Computed values

formula & symmetry & system & functional & remark & result \\
\hline
ZrSi$_{2}$ & No. 63 & In solute, element-rich limits at μ$_{i}$ = μ$_{i}$(pure element) or where a vacancy formation energy reaches zero, other compounds neglected & r²SCAN & not checked against measurements & Zr-rich equilibrium activation enthalpy of interstitial diffusion, with its most stable site as the zero of energy 5.79 eV; Si-rich equilibrium activation enthalpy of interstitial diffusion, with its most stable site as the zero of energy 5.00 eV \\
TiB$_{2}$ & No. 191 & Sn solute, element-rich limits at μ$_{i}$ = μ$_{i}$(pure element) or where a vacancy formation energy reaches zero, other compounds neglected & r²SCAN & not checked against measurements; may not be converged with the cell's size; this route is in doubt & Ti-rich equilibrium activation enthalpy of interstitial diffusion, with its most stable site as the zero of energy 10.34 eV; B-rich equilibrium activation enthalpy of interstitial diffusion, with its most stable site as the zero of energy 13.17 eV \\
IrSi & No. 62 & W solute, element-rich limits at μ$_{i}$ = μ$_{i}$(pure element) or where a vacancy formation energy reaches zero, other compounds neglected & r²SCAN & not checked against measurements & Ir-rich equilibrium activation enthalpy of interstitial diffusion, with its most stable site as the zero of energy 4.04 eV; Si-rich equilibrium activation enthalpy of interstitial diffusion, with its most stable site as the zero of energy 4.70 eV \\
TaC & No. 225 & Pd solute, element-rich limits at μ$_{i}$ = μ$_{i}$(pure element) or where a vacancy formation energy reaches zero, other compounds neglected & PBEsol on r²SCAN geometries & not checked against measurements & Ta-rich equilibrium activation enthalpy of interstitial diffusion, with its most stable site as the zero of energy 7.43 eV; C-rich equilibrium activation enthalpy of interstitial diffusion, with its most stable site as the zero of energy 7.48 eV \\
TaN & P-62m & dissolved Ir, rich limits set by the pure elements or spontaneous vacancies, ignoring other compounds & optB86b-vdW on r²SCAN geometries & not checked against measurements; may not be converged with the cell's size; this route is in doubt & Ta-rich equilibrium activation enthalpy of interstitial diffusion, with its most stable site as the zero of energy 6.68 eV; N-rich equilibrium activation enthalpy of interstitial diffusion, with its most stable site as the zero of energy 9.37 eV \\
TaSi$_{2}$ & No. 180 & Fe solute, element-rich limits at μ$_{i}$ = μ$_{i}$(pure element) or where a vacancy formation energy reaches zero, other compounds neglected & PBEsol on r²SCAN geometries & not checked against measurements & Ta-rich equilibrium activation enthalpy of interstitial diffusion, with its most stable site as the zero of energy 3.64 eV; Si-rich equilibrium activation enthalpy of interstitial diffusion, with its most stable site as the zero of energy 4.27 eV \\
NbC & No. 225 & Cr solute, element-rich limits at μ$_{i}$ = μ$_{i}$(pure element) or where a vacancy formation energy reaches zero, other compounds neglected & optB86b-vdW on r²SCAN geometries & not checked against measurements; this route is in doubt & Nb-rich equilibrium activation enthalpy of interstitial diffusion, with its most stable site as the zero of energy 6.28 eV; C-rich equilibrium activation enthalpy of interstitial diffusion, with its most stable site as the zero of energy 6.41 eV \\
Hf & No. 194 & Cr solute & PBEsol on r²SCAN geometries & the same calculation in r2SCAN missed its lab check & equilibrium interstitial diffusion activation energy Q, measured from its lowest-energy site 1.40 eV \\